Computed values

At the DFT-r2SCAN level, silver at the indium position in tetragonal In2ZnLaMg (I-4m2) (1 in 10) shows an electronic DOS in a window of about ±0.4 eV centered on the Fermi energy of 0.391 states/eV per atom.

At the DFT-HSE06 level, Ta5NbW6 (Immm) shows an electronic DOS in a window of about ±0.4 eV centered on the Fermi energy of 0.652 states/eV per atom.

According to DFT-HSE06, TaSnPtS6 (P1) (remark: doubtful: the cell's symmetry or starting geometry may have kept it from a lower structure) has an electronic DOS in a window of about ±0.4 eV centered on the Fermi energy of 0.262 states/eV per atom.

At the DFT-r2SCAN level, tetragonal ordered RhGa0.25Al0.75 (P4/mmm) shows an electronic DOS in a window of about ±0.4 eV centered on the Fermi energy of 0.329 states/eV per atom.

At the optB86b-vdW level, a neutral Ag vacancy in Pd2AgZn (P4/mmm) (32-atom cell) shows an electronic DOS in a window of about ±0.4 eV centered on the Fermi energy of 0.265 states/eV per atom.

According to MS-PBEl, arsenic at the selenium position in tetragonal NpOSe (P4/nmm) (1 in 8) (remark: doubtful) has an electronic DOS in a window of about ±0.4 eV centered on the Fermi energy of 0.829 states/eV per atom and a spin polarization ratio near the Fermi energy of 91.54 %.

At the vdW-DF2 level, the neutral indium vacancy (site 2 of 4) in rhombohedral In3Se2S2 (R3m) (28-atom cell) shows an electronic DOS in a window of about ±0.4 eV centered on the Fermi energy of 0.159 states/eV per atom.

According to DFT (LDA), tetragonal Ni5GeSi (P4/mmm) has an electronic DOS in a window of about ±0.4 eV centered on the Fermi energy of 0.464 states/eV per atom.

At the DFT-HSE06 level, copper at the vanadium position (7-fold site) in tetragonal V5Se4 (I4/m) (1 in 15) shows an electronic DOS in a window of about ±0.4 eV centered on the Fermi energy of 0.397 states/eV per atom.

According to rVV10, Ta substituting for Nb in Hf2NbS3Te3 (P3m1) (1 in 4) has an electronic DOS in a window of about ±0.4 eV centered on the Fermi energy of 0.455 states/eV per atom.

At the optB88-vdW level, orthorhombic Co3Ru3Ta2 (Pmm2) shows an electronic DOS in a window of about ±0.4 eV centered on the Fermi energy of 1.140 states/eV per atom.

At the DFT-r2SCAN level, zinc at the iron position in tetragonal Fe2LaKO6 (P4/mmm) (1 in 8) shows an electronic DOS in a window of about ±0.4 eV centered on the Fermi energy of 0.112 states/eV per atom, a total magnetization of the cell of 25.98 Bohr magnetons and a highest spin moment of any atom of 3.346 Bohr magnetons.

At the DFT (LDA) level, the neutral scandium vacancy (next to 3 C) in rhombohedral Sc8C3N (R-3m) (24-atom cell) shows an electronic DOS in a window of about ±0.4 eV centered on the Fermi energy of 0.799 states/eV per atom.

According to r2SCAN+SOC, tantalum at the niobium position (14-fold site) in monoclinic Nb6CP2 (C2/m) (1 in 18) has an electronic DOS in a window of about ±0.4 eV centered on the Fermi energy of 0.429 states/eV per atom.

At the mBEEF level, Bi substituting for In in Pd3In (Pm-3m) (1 in 8) shows an electronic DOS in a window of about ±0.4 eV centered on the Fermi energy of 0.682 states/eV per atom.

At the DFT-HSE06 level, Sc4PtCu2Ga (R-3m) shows an electronic DOS in a window of about ±0.4 eV centered on the Fermi energy of 0.493 states/eV per atom.

According to r2SCAN+D3(BJ)+SOC, WMo4Rh5 (P4/mmm) has an electronic DOS in a window of about ±0.4 eV centered on the Fermi energy of 0.586 states/eV per atom.

At the optB88-vdW level, rhombohedral NbZr4C5 (R-3m) shows an electronic DOS in a window of about ±0.4 eV centered on the Fermi energy of 0.238 states/eV per atom.

At the N12 level, arsenic at the antimony position (next to 2 Mo, 3 Sb and 1 V) in monoclinic MoVSb4 (Cm) (1 in 24) shows an electronic DOS in a window of about ±0.4 eV centered on the Fermi energy of 0.506 states/eV per atom.

At the DFT-r2SCAN level, a neutral N interstitial in NbWGeSi3 (P4mm) (24-atom cell) shows an electronic DOS in a window of about ±0.4 eV centered on the Fermi energy of 0.305 states/eV per atom.

According to HSE06+D3(BJ), monoclinic SbSe (Cm) has an electronic DOS in a window of about ±0.4 eV centered on the Fermi energy of 0.071 states/eV per atom.

According to DFT-r2SCAN, platinum at the palladium position (next to 2 Bi, 2 Mn and 8 Pd) in tetragonal BiPd6Mn (P4/mmm) (1 in 24) has an electronic DOS in a window of about ±0.4 eV centered on the Fermi energy of 0.594 states/eV per atom, a spin polarization ratio near the Fermi energy of -1.88 %, a total magnetization of the cell of 19.68 Bohr magnetons and a highest spin moment of any atom of 4.328 Bohr magnetons.

At the optB88-vdW level, monoclinic AgAu2Pd6 (C2/m) shows an electronic DOS in a window of about ±0.4 eV centered on the Fermi energy of 1.251 states/eV per atom.

At the DFT (LDA) level, trigonal Nb2TaSiC4 (P3m1) shows an electronic DOS in a window of about ±0.4 eV centered on the Fermi energy of 0.422 states/eV per atom.

At the r2SCAN-L level, titanium at the zirconium position in CdI2-type zirconium(IV) telluride (11.1% Ti) shows an electronic DOS in a window of about ±0.4 eV centered on the Fermi energy of 0.308 states/eV per atom.

According to r2SCAN+SOC, tetragonal AlPd6Hf (P4/mmm) has an electronic DOS in a window of about ±0.4 eV centered on the Fermi energy of 0.412 states/eV per atom.

At the vdW-DF level, trigonal SnAl2SrBa2O9 (P-3m1) shows an electronic DOS in a window of about ±0.4 eV centered on the Fermi energy of 0.723 states/eV per atom.

According to DFT-HSE06, cobalt at the germanium position (8-fold site) in orthorhombic Ca5Ge3O (Fmmm) (1 in 12) has an electronic DOS in a window of about ±0.4 eV centered on the Fermi energy of 0.313 states/eV per atom, a spin polarization ratio near the Fermi energy of 8.38 %, a total magnetization of the cell of 1.306 Bohr magnetons and a highest spin moment of any atom of 2.043 Bohr magnetons.

At the DFT-r2SCAN level, the neutral zinc vacancy in tetragonal Ga2ZnCu9 (P4/mmm) (48-atom cell) shows an electronic DOS in a window of about ±0.4 eV centered on the Fermi energy of 0.282 states/eV per atom.

According to rev-vdW-DF2, hexagonal Ni3Mo4 (P6/mmm) has an electronic DOS in a window of about ±0.4 eV centered on the Fermi energy of 1.156 states/eV per atom.

According to TPSS, tetragonal Sc2GeSe (P4/mmm) has an electronic DOS in a window of about ±0.4 eV centered on the Fermi energy of 0.281 states/eV per atom.

At the DFT-HSE06 level, the neutral oxygen vacancy (site 2 of 3) in monoclinic La6NO5 (C2/m) (36-atom cell) shows an electronic DOS in a window of about ±0.4 eV centered on the Fermi energy of 0.355 states/eV per atom.